First-principles data

crystal  space group  system  experiment  functional  remark  surface energy [J m-2]
LuYO<sub>3</sub>(11-20) surface  P3m1, no. 156  3.6 Å thick film  -  BLYP  doubtful: it includes the strain energy of another functional's geometry  1.08
NaAlSi(100) surface  P4/nmm, no. 129  10.2 Å thick film  -  AM05  doubtful: it includes the strain energy of another functional's geometry  0.72
Bi<sub>3</sub>SbSeTe<sub>5</sub>(010) surface  Cm, no. 8  4.3 Å thick film  -  DFT-LDA  -  0.38
Co<sub>2</sub>PBr(11-20) surface  P-6m2, no. 187  9.8 Å thick film  -  PET-OMat-S (machine-learned potential)  -  0.60
rh-In<sub>2</sub>O<sub>3</sub>(0001) surface  -  4.9 Å thick film  -  PBEsol+D3(BJ)  doubtful: it includes the strain energy of another functional's geometry  1.55
TaMoO<sub>4</sub>(001) surface  P2<sub>1</sub>/c, no. 14  7.4 Å thick film  -  PET-MAD-S 1.6 (machine-learned potential)  -  1.35
orthorhombic ZnGeN<sub>2</sub>(100) surface  -  8.2 Å thick film  -  GGA-PBEsol  -  1.73
w-BN  P63mc  (11-20) surface, 12.8 Å film  -  GGA-PBEsol  doubtful: it includes the strain energy of another functional's geometry  2.53
HfW(110) surface  Pm-3m, no. 221  11.6 Å thick film  -  DFT-LDA  doubtful: it includes the strain energy of another functional's geometry  2.39
Au(001) surface  -  12.4 Å thick film  Au (Fm-3m): mean surface energy 1.39 J/m² (polycrystal)  GGA-PBEsol  -  1.17
SnGe<sub>2</sub>SeTe<sub>2</sub>(11-20) surface  P3m1, no. 156  6.4 Å thick film  -  DFT-LDA  doubtful: the cell's symmetry or starting geometry may have kept it from a lower structure  0.52
Al2Se3  Cc  (010) surface, 13.4 Å film  -  SCAN  doubtful: it includes the strain energy of another functional's geometry  0.48
Ti<sub>2</sub>NbN<sub>3</sub>(001) surface  I4/mmm, no. 139  6.5 Å thick film  -  PET-OMAD-S (machine-learned potential)  -  1.34
Y<sub>2</sub>O<sub>3</sub>(0001) surface  R-3c, no. 167  7.6 Å thick film  Y2O3 (cubic, Ia-3): mean surface energy 1.66 J/m² (surface enthalpy)  r2SCAN+rVV10  -  1.73
YRu2Si2  I4/mmm  (100) surface, 8.3 Å film  -  rev-vdW-DF2  doubtful: it includes the strain energy of another functional's geometry  2.46
ordered Hf<sub>0.5</sub>Ti<sub>0.5</sub>GeSi(110) surface  F222, no. 22  8.6 Å thick film  -  GGA-PBE  doubtful: it includes the strain energy of another functional's geometry  1.86